Calculated properties

Compound, Space group, Case, Method, Remark, Result
short-circuited Ir(111)/Hf0.5Zr0.5O2(111)/Ir(111) capacitor with the film in the ferroelectric Pca2_1 phase, -, "6 cation planes thick, ordered alloy, fcc Ir strained to fit the film, abrupt single-domain model, polarization counted from cubic fluorite, with 1/2 N added for each outermost cation at its top interface, polarized away from the top interface", LDA on r2SCAN+rVV10 geometries, not checked against measurements, shift of the top interface's electron barrier from the stoichiometric interface's 0.63 eV
monoclinic ZrO2, P21/c, "C on O's site, threefold O site, charge -2", PBEsol, -, distance from C to O (the nearest O) 2.66 Å; stretching force constant between C and O (the nearest O) 4.4 eV/Å²; distance from C to O (the 2nd nearest O) 2.71 Å; stretching force constant between C and O (the 2nd nearest O) 4.3 eV/Å²
a-InGaZnO (In:Ga:Zn = 1:3:6), -, "O atom (bonded to 4 Zn; 3.01 Å from the defect) at an O vacancy (charge +2; the missing O was bonded to 1 Ga and 2 Zn; nearest metals Zn at 2.3 Å, Zn at 2.4 Å, Ga at 2.5 Å, Zn at 2.9 Å and Ga at 3.0 Å)", r2SCAN, "not checked against measurements; a learned potential made the glass; without the cell's charged background, about 0.2 eV higher per unit of positive charge; with the core hole its sign may differ", initial-state O 1s binding-energy shift (relative to its element's mean in the defect-free film) -0.14 eV; initial-state O 1s binding-energy shift (relative to the same atom without the defect) 0.28 eV
"3-atom Mg cluster adsorbed on H-passivated Si(100)-2×1, one H bonded to every dimer atom", -, most stable isomer lying flat on the surface, r2SCAN+rVV10, -, shortest Mg-Mg distance within the cluster 3.06 Å; shortest distance to a surface H atom 2.70 Å; net Bader charge on the cluster 2.00 e; net Hirshfeld spin moment on the cluster 0.0 μB; adhesion energy against the free cluster frozen in this shape (positive if bound) 1.40 eV
As vacancy decorated with 2 F near the interface of Al2O3 on an Ga-terminated GaAs(001) substrate, -, "1.7 Å beneath interface 1 in GaAs, upper cation-terminated (001) GaAs–Al2O3 interface", HSE06, one site in one model; a metastable level; this method missed its lab check, transition level above valence band of GaAs (+1/0) 0.95 eV; transition level above valence band of GaAs (0/-1) 0.67 eV
amorphous oxide of Ga and Zn in the atomic ratio 1:1, -, "O atom (bonded to 1 Ga and 2 Zn; 3.55 Å from the defect) at interstitial H (charge +1; as a hydroxyl; nearest metals Ga at 2.4 Å, Zn at 2.6 Å, Ga at 2.7 Å, Zn at 2.9 Å and Ga at 3.1 Å)", r2SCAN, such values missed their lab check; a learned potential made the glass, quadrupole coupling C_Q of ¹⁷O 2.54 MHz; field-gradient asymmetry η 0.45
adsorbed iron cluster of 5 atoms on single-layer WS2, -, unreacted with the surface, rev-vdW-DF2, the same calculation in r2SCAN+rVV10 missed its lab check; the flat form isn't level, energy of the heaped or upright form less the flat-lying form -0.98 eV
oxygen vacancy (V_O) in amorphous indium gallium zinc oxide with In:Ga:Zn = 2:1:2, -, -, r2SCAN, a learned potential made the glass; not checked against measurements, standard deviation over samples of the long-range migration barrier from the deepest site (charge +2) 0.13 eV
an α-In2Se3-type monolayer of AlInSe3 (Se-Al-Se-In-Se from the bottom), -, "relaxed from a polar start, fourfold metal below and sixfold above", PBEsol, not checked against measurements; another form is lower than the polar one, valence band maximum relative to the vacuum above -6.161 eV; conduction band minimum relative to the vacuum above -5.157 eV
amorphous oxide of In and Ga in the atomic ratio 2:1, -, "O atom (bonded to 3 In and 1 Ga; 1.71 Å from the defect) at an O vacancy (charge +2; the missing O was bonded to 2 In and 1 Ga; nearest metals In at 2.0 Å, In at 2.1 Å, Ga at 2.4 Å, In at 2.9 Å and Ga at 3.4 Å)", r2SCAN, "such values missed their lab check; a learned potential made the glass; includes a lasting rearrangement of the glass; the sign means little, as η is near 1", quadrupole coupling C_Q of ¹⁷O -1.46 MHz; field-gradient asymmetry η 0.99
H interstitial near the Si3N4–Si(111) interface, -, "0.3 Å into the Si from interface 1, bonded to 1 N at charge +1, bonded to 1 Si at charge -1, Fermi level at the VBM of Si, against H2 molecules", HSE06, one site in one model; not checked against measurements, formation energy (charge 0) 0.98 eV; formation energy (charge -1) 2.30 eV
SiO2(101) (α-cristobalite) with 4.9 F nm⁻², -, "ligand transfer F* + Sn(CH3)4 → CH3* + SnF(CH3)3, which hands CH3 to a top Si atom (originally bonded to 3 O and 1 F), surface area of 1.63 nm² per cell", HSE06-D3(BJ)//r2SCAN+rVV10, not checked against measurements, "adsorption energy before reaction (negative if bound) -0.46 eV; reaction energy (from the separated reactants to the separated products) 0.24 eV; reaction energy (from the separated reactants to the adsorbed products, before desorption) -0.32 eV; desorption energy of the gaseous product 0.56 eV"
Co, Fm-3m, "P_{i} diffusion, spin-polarized, FM order", PBEsol + harmonic transition-state theory on rescaled RPBE geometries and vibrations, "not checked against measurements; most of the impurity would be trapped at vacancies, so a measured diffusivity would be lower", log10 of the diffusivity in m²/s (100 °C) -20.6; log10 of the diffusivity in m²/s (400 °C) -14.3; log10 of the diffusivity in m²/s (800 °C) -11.3; activation energy of diffusion (Arrhenius slope at 400 °C) 1.06 eV; log10 of the diffusion prefactor D0 in m²/s (400 °C) -6.4
ZnInGaO4, R3m, "vacancy on the O sublattice, 1 × 10²⁰ cm⁻³ defects of charge +2 on oxygen sites surrounded by 1 Zn and 3 In, ordered structural model, phonon scattering by carriers ignored", PBEsol (partly with r2SCAN force constants) + T-matrix and Boltzmann transport, "the same calculation in r2SCAN missed its lab check on dopants that give free carriers; the defect's scattering is probably a little low; the real, disordered material conducts heat much less well; a lower structure may have been missed; this charge state may not be the stable one", mean phonon-defect scattering rate (1.5 THz) 3.5 ns⁻¹; mean phonon-defect scattering rate (2 THz) 20 ns⁻¹
reaction CoH(PF3)4* → Co(PF3)4* + H* on Si-terminated CoSi2(111) precovered with 8.1 H per nm², -, in-plane cell area 1.49 nm², RPBE//rev-vdW-DF2, the layer has a lower arrangement that the search missed, "energy of the transition state relative to the gas-phase reactant 0.76 eV; energy of the transition state less that on the clean surface, both relative to the gas -0.84 eV"
Ti substituting for Ru at the coincidence interface of RuAl(110) with N-terminated TiN(111), -, "one solute atom per 1.64 nm², matched at 13:21 surface cells, rotated by 11.3°, TiN strained by 1.7% and -1.2%", r2SCAN, "not checked against measurements; an idealized interface, with no sites tried inside the TiN; the host has moments that may be an artifact", free-surface segregation energy from a substitutional site in bulk RuAl (negative if bound) (solute on the TiN fracture surface) -3.39 eV
zinc-blende CdTe, F-43m, "H–In complex (H_{i}–In_{Cd}), charge 0, atom: Te with 1 In at 2.83 Å and 3 Cd at 2.86 to 2.87 Å, 2.8 Å from the defect", HSE06 ΔSCF on r2SCAN geometries, "such values missed their lab check, which had only other elements", core-level Te 3d binding-energy shift (relative to the perfect crystal) 0.10 eV
one O atom on free-standing monolayer h-BN with a single B vacancy whose 3 rim atoms are replaced by O, -, at its landing site, r2SCAN+rVV10, -, harmonic wavenumber of the guest with the sheet held still (highest mode) 698 cm-1; harmonic wavenumber of the guest with the sheet held still (2nd highest mode) 578 cm-1; harmonic wavenumber of the guest with the sheet held still (3rd highest mode) 356 cm-1
added Co atom in a-Si4O5N2, -, "net charge +1, mean of per-cell minimum-energy sites", r2SCAN, this method missed its lab check; a learned potential made the glass, distance from Co to its nearest atom 1.89 Å
"Mo(110), with half a layer of O in threefold hollows (2×1)", -, "C atom (in CH3; bonded to 3 H, and to 3 Mo of the surface) of the adsorbed product of the step InMe3 → InMe2* + Me*, coverage 0.89 per nm²", r2SCAN on r2SCAN+rVV10 geometries, the product may have lower forms, "Bader charge of C (ground state) -0.55 e; Bader charge of C (with the core hole, counting its charge) -1.26 e; adsorbate's gain of Bader electrons with the core hole (which overstates the charge transfer) 0.56"
reaction SiH3CH3* → CH3* + SiH3* on Ru/Si-terminated CsCl-type RuSi(110) precovered with 7.2 Cl per nm², -, in-plane cell area 0.97 nm², RPBE//rev-vdW-DF2, "the layer rearranges into a higher form than its reference, and a lower one may exist; the barrier may be too high, as the path starts above the reactants' lowest state; the surface itself rearranges; the reactant is unbound in this method, so this means little", activation barrier from the adsorbed reactant 1.74 eV
a-InGaZnO (In:Ga:Zn = 2:1:3), -, "O atom (bonded to 1 In, 1 Ga and 2 Zn; 2.52 Å from the defect) at an O vacancy holding one H (charge -1; as H on metal; the missing O was bonded to 2 In and 2 Zn; nearest metals Zn at 1.7 Å, In at 1.8 Å, Zn at 2.0 Å, In at 2.4 Å and In at 3.5 Å)", LAK on r2SCAN geometries, "such values missed their lab check; a learned potential made the glass; it may ionize in a larger cell; metals trap two of the electrons, and in HSE06 such forms are almost never as stable as charge +1", quadrupole coupling C_Q of ¹⁷O -2.72 MHz
α-Al2O3, R-3c, "Re on the Al site (Re_{Al}), μ_tot(q = +4) = 0 μB, μ_tot(q = +3) = 1 μB", r2SCAN, an unsure charge correction, mass-weighted displacement ΔQ between the charge states (+4/+3) 1.11 amu^½ Å; largest displacement of an atom between the charge states (+4/+3) 0.10 Å
amorphous In-Zn oxide (In:Zn = 5:1), -, "In atom (bonded to 5 O; 2.57 Å from the defect) at an O vacancy holding two H (charge 0; as two H on metals; the missing O was bonded to 3 In; nearest metals In at 1.8 Å, In at 2.2 Å, In at 2.3 Å, In at 3.1 Å and In at 3.3 Å)", HSE06 on r2SCAN geometries, "such values missed their lab check, which had only other elements; a learned potential made the glass; includes a lasting rearrangement of the glass", quadrupole coupling C_Q of ¹¹⁵In -158 MHz